Hf3S (R-3c)
functional: r2SCAN meta-GGA
wavenumber of the lowest-lying optical phonon at the Brillouin zone centre (negative if imaginary): 58.49 cm⁻¹

AgCr4NiTe8 (silver chromium nickel telluride) (No. 216)
functional: DFT (PBEsol)
calculated VBM–CBM gap: 0.00 eV

Rb2Ga2SiGe (Amm2)
functional: HSE06 hybrid DFT
cell volume per atom: 30.0 A^3/atom

C2SiTa3 (No. 194)
functional: HSE06 hybrid DFT
cell volume per atom: 12.7 A^3/atom